First-principles data

r²SCAN gives the Σ19 (532)[-111] symmetric tilt grain boundary in CsCl-type RhAl a nearest-neighbour Al–Al spacing (minimum) of 2.63 Å, a nearest-neighbour Al–Rh spacing (minimum) of 2.41 Å and a nearest-neighbour Rh–Rh spacing (minimum) of 2.69 Å.
r²SCAN predicts that the [1-10] Σ3 asymmetric tilt GB of face-centered cubic Al, boundary plane (552)/(112) has a nearest-neighbour Al–Al spacing (minimum) of 2.72 Å.